Computed values

B on Si's site next to O on C's site in 3C-SiC (space group F-43m) (in its lowest form at each charge) was studied in HSE06 (remark: not checked against measurements), where its lowest principal value of the elastic dipole tensor for q = +1, EF = E_VBM (positive = expansive) equals -16.1 eV, its elastic dipole P_mid (intermediate eigenvalue, positive for outward expansion of the crystal), charge +1, EF = VBM equals -16.1 eV and its most positive principal value of the elastic dipole tensor for charge state +1, Fermi level pinned at the VBM (positive for an expansive defect) equals 3.4 eV.